Calculated properties

Q: What does PBE0-D3(BJ) give for the gas-phase reaction PCl2(NHMe) → PCl2 + NHMe?
A: The P-N distance to the leaving ligand in the reactant is 1.654 Å, the total Wiberg-Mayer bond order to the leaving ligand is 1.05, the relaxed force constant of the bond that breaks is 433 N/m, the Bader charge on the leaving ligand in the reactant is -0.65 e and the electronic dissociation energy to unrelaxed fragments is 339 kJ/mol.

Task: estimate the PBE0-D3(BJ) result for the gas-phase reaction PH2(hmds) → PH2 + hmds (hmds: bis(trimethylsilyl)amido).
Answer: P-N distance to the leaving ligand in the reactant 1.715 Å, total Wiberg-Mayer bond order to the leaving ligand 0.95, relaxed force constant of the bond that breaks 372 N/m, Bader charge on the leaving ligand in the reactant -0.67 e and electronic dissociation energy to unrelaxed fragments 349 kJ/mol

Q: What does PBE0-D3(BJ) give for the gas-phase reaction PCl2(NEtMe) → PCl2 + NEtMe?
A: The P-N distance to the leaving ligand in the reactant is 1.653 Å, the total Wiberg-Mayer bond order to the leaving ligand is 1.04, the relaxed force constant of the bond that breaks is 449 N/m, the Bader charge on the leaving ligand in the reactant is -0.64 e and the electronic dissociation energy to unrelaxed fragments is 321 kJ/mol.

Q: What does PBE0-D3(BJ) give for the gas-phase reaction PH2(NEt2) → PH2 + NEt2?
A: The P-N distance to the leaving ligand in the reactant is 1.700 Å, the total Wiberg-Mayer bond order to the leaving ligand is 0.96, the relaxed force constant of the bond that breaks is 368 N/m, the Bader charge on the leaving ligand in the reactant is -0.68 e and the electronic dissociation energy to unrelaxed fragments is 291 kJ/mol.

Q: What does PBE0-D3(BJ) give for the gas-phase reaction P(NMe2)2 → P(NMe2) + NMe2?
A: The P-N distance to the leaving ligand in the reactant is 1.698 Å, the total Wiberg-Mayer bond order to the leaving ligand is 1.02, the relaxed force constant of the bond that breaks is 378 N/m, the Bader charge on the leaving ligand in the reactant is -0.67 e and the electronic dissociation energy to unrelaxed fragments is 293 kJ/mol.